Simulation summary

formula	symmetry	case	functional	remark	result
intermetallic Sc₃PdAg₂	#123	neutral Sc vacancy defect (v_Sc) (14-fold site), 24-atom cell, from the pure elements	DFT (r2SCAN)	-	ΔEf 2.0 eV
tungsten chromium aluminum carbide WCr₃Al₂C₂	#156	(112̄0) slab, 5.7 Å film	hybrid DFT (HSE06)	doubtful: it includes the strain energy of another functional's geometry	surface formation energy 1.6 J/m^2
intermetallic TiPt	#123	(110) slab, 5.9 Å film	hybrid DFT (HSE06)	-	DOS near EF (about ±0.2 eV) 1.053 states/eV per atom
AuClO	#148	neutral O vacancy defect (v_O), 36-atom cell	RS-DDH	-	calculated largest Eg near the Fermi energy 1.853 eV; calculated electronic gap between occupied and empty levels 1.853 eV
t-HfO₂	-	W atom occupying a Hf lattice site (W_Hf), 6.25% W	DFT-PBEsol	-	total spin magnetic moment of the cell 2 Bohr magnetons; max. atomic spin moment ms 1.069 Bohr magnetons
Na₂SSe	#186	-	SevenNet-0 (machine-learned potential)	-	Voigt–Reuss–Hill shear modulus 9.15 GPa; Hill Young's modulus EH 23.94 GPa; Γ-point frequency of the computational cell's topmost phonon branch 354.3 cm-1; alloy formation enthalpy from the P63/mmc parent compounds NaSe and NaS 0.412 meV per atom; Hill-averaged Poisson ratio 0.308; polycrystalline longitudinal sound velocity 3.518 km/s
intermetallic MnFeGa	#107	(110) slab, 3.7 Å film	DFT-PBEsol	-	net magnetic moment μ 1.8 Bohr magnetons per atom
cesium vanadium sulfide CsVS₂	#15	-	r2SCAN+SOC	-	max. atomic spin moment ms 0.002 Bohr magnetons